First-principles data

| compound | space group | system | theory | remark | result |
|---|---|---|---|---|---|
| monoclinic La4Co4AlGa | No. 5 | - | HSEsol | - | volume 19.5 Å³ per atom |
| NbRu2Al3 | P4/mmm | - | WC | - | volume 14.4 Å³ per atom |
| tetragonal SrMnAs | No. 129 | at 4.5 GPa | PBEsol | - | transverse speed of sound in a polycrystal 2.248 km/s; elastic Debye temperature 272.6 K |
| C4H4GaI3N2 | P-1 | +1.6% biaxial strain in the (001) plane, other dimensions held | HSE12s+SOC | - | theoretical band gap 3.22 eV |
| monoclinic Ca4Mg2As2BiSb | No. 8 | +1% [001] uniaxial strain | HSE06 | - | theoretical smallest direct gap 1.616 eV |
| cubic Ba4Pd | No. 221 | constrained to the Ba4Ni lattice | r²SCAN | - | mean distance to the nearest neighbour 3.428 Å; mean distance from the Pd site to its 6 nearest neighbours 3.166 Å |
| monoclinic PdTe5 | No. 12 | +2% biaxial (001) strain at constant perpendicular cell length | WC | - | density of states within about 0.2 eV of the Fermi level 0.167 states/eV per atom |
| monoclinic Rb2CaSn2Se4 | No. 12 | - | HSE06 | doubtful | hole mass (harmonic mean over directions) 0.546 m_e |